Computed values

DFT-LDA gives the point defect Ag_Mg in In6ZrMg (space group P4/mmm) (substituted fraction x = 1/4) (remark: doubtful: it includes the strain energy of another functional's geometry) a substitution energy of 0.61 eV.
GGA-PBEsol predicts that the point defect Co_Pt (12-fold site) in CuPt3Sc2Si4 (space group P-4m2) (substituted fraction x = 1/12) has a substitution energy of 0.84 eV.
DFT-LDA gives Sn substituting for V in VWTaC3 (space group P3m1) (1 in 4) (remark: doubtful: it includes the strain energy of another functional's geometry) a substitution energy of 5.52 eV.
GGA-PBEsol gives the point defect Hf_Ti (site 2 of 3) in Ni6Ti5Mg (space group C2/m) (substituted fraction x = 1/10) a substitution energy of 0.04 eV.